Sc4Mn7Al [P-3m1], uniaxially strained by -3% along [11-20]; PBEsol; theoretical band gap Eg 0.00 eV